Calculated properties

Task: estimate the LDA result for Nb2O5 (Pbam).
Answer: hole mass (harmonic mean over directions) 3.992 m_e

Q: What does PBE+D3 give for a sheet of AuCl (+0.5% biaxial strain in its plane) (remark: doubtful)?
A: The hole mass (harmonic mean over directions) is 0.564 m_e.

Q: What does PBE give for HfZrO4 (P21/m) (remark: doubtful)?
A: The hole mass (harmonic mean over directions) is 1.645 m_e.

Q: What does r²SCAN give for Ta3NbN4O4 (Cm) (+3% biaxial strain in the (001) plane, other dimensions held) (remark: doubtful)?
A: The hole mass (harmonic mean over directions) is 1.262 m_e and the energy relative to the unstrained cell is 37.84 meV/atom.